DFT results

GdMnRuGe2 [No. 119] by DFT-PBEsol (remark: not the ground state) -> energy of formation -0.6 eV per atom
Ba2PdO2F2 [No. 139] by SCAN+rVV10 (remark: doubtful: it includes the strain energy of another functional's geometry) -> energy of formation -2.9 eV per atom
Pt3Al4 [No. 166] by DFT-PBEsol -> energy of formation -1.0 eV per atom
TaPd [No. 129] by DFT-PBEsol -> energy of formation -0.4 eV per atom
Pd2TeSe6 [P-31m] by optB88-vdW -> energy of formation -0.2 eV per atom
Co2Cu3Al3 [No. 47] by DFT (LDA) (remark: doubtful: it includes the strain energy of another functional's geometry) -> energy of formation -0.3 eV per atom
CsK2TlCl4 [No. 10] by DFT (r2SCAN) -> energy of formation -1.9 eV per atom
V3Cr3Ge2 [No. 155] by MS1 (remark: doubtful: it includes the strain energy of another functional's geometry) -> energy of formation -0.2 eV per atom
TaSn3S2Se6 [P3m1] by rev-vdW-DF2 -> energy of formation -0.5 eV per atom
Ba3SiSe [No. 74] by DFT (r2SCAN) -> energy of formation -1.1 eV per atom
CsKMgPb [No. 11] by PET-OMAD-S (machine-learned potential) -> energy of formation -0.1 eV per atom
GaSb4P2As3 [No. 160] by DFT (r2SCAN) -> energy of formation 0.1 eV per atom